DFT results

With optB88-vdW, we obtain for ScHfAu4(0 1 0) in C2/m, no. 12 (3.5 Å thick film) a density of electronic states g(E) within roughly 0.2 eV on either side of the Fermi level of 0.848 states/eV per atom. With DFT-r2SCAN, we obtain for the (10-10) surface of Ti2Si in P-62m (17.7 Å film) a density of electronic states g(E) within roughly 0.2 eV on either side of the Fermi level of 0.751 states/eV per atom. With DFT-r2SCAN, we obtain for V3CrMn(0 0 1) in Cmcm, no. 63 (4.0 Å thick film) a density of electronic states g(E) within roughly 0.2 eV on either side of the Fermi level of 1.338 states/eV per atom. With DFT-r2SCAN, we obtain for Zr2Pt2Ga(0 1 0) in C2/c, no. 15 (5.6 Å thick film) a density of electronic states g(E) within roughly 0.2 eV on either side of the Fermi level of 0.748 states/eV per atom. With WC, we obtain for MgScS2(11-20) in R-3m, no. 166 (5.4 Å thick film) a density of electronic states g(E) within roughly 0.2 eV on either side of the Fermi level of 0.629 states/eV per atom. Calculations on the (110) surface of Ca2BiAs in P4/mmm (5.0 Å film) with HLE17 (remark: doubtful) yield a density of electronic states g(E) within roughly 0.2 eV on either side of the Fermi level of 0.404 states/eV per atom. Calculations on the (001) surface of NiAu2 in C2/m (13.4 Å film) with DFT-HSE06 yield a density of electronic states g(E) within roughly 0.2 eV on either side of the Fermi level of 0.264 states/eV per atom, a spin polarization near the Fermi level of -5.67 % and a largest atomic spin magnetic moment of 0.996 μ_B. Calculations on Zr2Ni7(0 0 1) in C2/m, no. 12 (17.9 Å thick film) with SOGGA yield a density of electronic states g(E) within roughly 0.2 eV on either side of the Fermi level of 1.036 states/eV per atom. With DFT-HSE06, we obtain for the (101) surface of V8Cr in I4/mmm (5.6 Å film) a density of electronic states g(E) within roughly 0.2 eV on either side of the Fermi level of 0.760 states/eV per atom. With HSE03, we obtain for a (100) slab of LaRhPdSbAs (thickness ≈ 9 Å, indices referred to the ordered cell, Ir substituted for the outermost Rh) a density of electronic states g(E) within roughly 0.2 eV on either side of the Fermi level of 0.446 states/eV per atom. With DFT-r2SCAN, we obtain for TaAu2Cu(1 1 0) in P4/mmm, no. 123 (8.2 Å thick film) a density of electronic states g(E) within roughly 0.2 eV on either side of the Fermi level of 0.637 states/eV per atom. Calculations on Ag8Sn3(1 0 0) in C2/m, no. 12 (13.6 Å thick film) with optB88-vdW yield a density of electronic states g(E) within roughly 0.2 eV on either side of the Fermi level of 0.311 states/eV per atom.